Calculated properties

Q: What does HSE06 on r2SCAN geometries give for a Ga atom (bonded to 4 O at 1.83 to 1.88 Å) in low-density a-InGaZnO<sub>4</sub> (ρ = 4.75 g/cm³) (sample 4, generated by quenching, no defect introduced) (remark: such values missed their lab check; a learned potential made the glass)?
A: The C_Q (e²qQ/h) of ⁷¹Ga is 15.9 MHz.